formula, symmetry, case, theory, remark, result
monoclinic HfO2, P21/c, "F on O's site next to a vacancy of O, on the O site with 4 Hf neighbours at a mean 2.20 Å and the O site with 3 Hf neighbours at a mean 2.08 Å, net spin 1 μB at charge +2 and 0 μB at charge +1, in a metastable form at charge +2", HISS, "the pair isn't bound at some charges; such barriers missed their lab check, and real ones can be far lower", "classical barrier to electron trapping by the defect in charge state +2, from configuration-coordinate curves 0.55 eV; Marcus barrier for electron capture in charge state +2 0.51 eV"
beta-Si3N4, P63/m, "C on N's site, on the N site with 3 Si neighbours at a mean 1.74 Å, net spin 1 μB at charge 0 and 0 μB at charge -1, in a metastable form at charge 0", r²SCAN, "from an extrapolated curve; such barriers missed their lab check, and real ones can be far lower", classical hole capture barrier at charge -1 from the configuration coordinate diagram 0.20 eV